Calculated properties

ZrPd2Sn (Fm-3m) / hybrid DFT (HSE06) / atomic volume: 18 A^3/atom
Hf3SnSe8 (No. 10), atomically thin sheet, 2-layer stack / r2SCAN+D3(BJ) / E_vac − E_VBM: 6.1 eV
Cd3SbClI2 (No. 6), Br(I) (2-fold site), 1/8 substitution / DFT (r2SCAN) / substitution energy E_sub: -0.4 eV
CaMnF6(100) surface (No. 12), slab thickness = 11.7 Å / DFT-PBEsol / E_vac − E_CBM: 6.0 eV
ZrNbNO3 (No. 4) / PBEsol+DMFT / long-time d-shell moment in the paramagnet (maximum over sites): 0.019 Bohr magnetons / instantaneous d-shell moment (maximum over sites): 1.398 Bohr magnetons
CaPd3S4 (No. 223), N(S), 1/16 substitution / DFT (r2SCAN) / lattice parameter a: 6.613 Å / average nearest-neighbor distance at the 3-coordinate dopant site: 2.073 Å / volume change per atom: -2.185 %
Pb4SnSe2Te3 (Imm2), (010) surface, 6.3 Å film / HISS / E_vac − E_VBM: 4.7 eV
CaSnF6(001) surface (No. 225), slab thickness = 4.2 Å / hybrid DFT (HSE06) / E_surf: 0.4 J m⁻²
Nb3Si2 (No. 127), Ta(Nb) (6-fold site), 1/18 substitution / optPBE-vdW / density of electronic states g(E) within roughly 0.4 eV on either side of the Fermi level: 0.595 states/eV per atom
RbRuF6 (R-3m), (11-20) surface, 7.8 Å film / DFT-PBEsol / E_vac − E_VBM: 7.8 eV
Sr2PtZn3Ga4 (No. 115), neutral V(Zn) (4-fold site), supercell of 30 atoms / DFT (r2SCAN) / density of electronic states g(E) within roughly 0.4 eV on either side of the Fermi level: 0.422 states/eV per atom
ScHf5C6 (C2/m) / hybrid DFT (HSE06) / density of electronic states g(E) within roughly 0.4 eV on either side of the Fermi level: 0.197 states/eV per atom